Computed values

## non-crystalline Si-B-Zn-O (cation ratio Si:B:Zn = 76:12:12)
r²SCAN+rVV10 results
remark: a learned potential made the glass
density: 2.385 g/cc
modulus of elasticity: 53.1 GPa
⟨CN_cation⟩: 3.85
average distance between bonded atoms: 1.632 Å
energy of formation ΔE_f: -2.79 eV atom⁻¹

## non-crystalline tantalum titanium oxide (Ta0.5Ti0.5O2.25)
r²SCAN+rVV10 results
remark: a learned potential made the glass
density: 6.184 g/cc
modulus of elasticity: 103 GPa
⟨CN_cation⟩: 5.67
average distance between bonded atoms: 1.950 Å
energy of formation ΔE_f: -3.14 eV atom⁻¹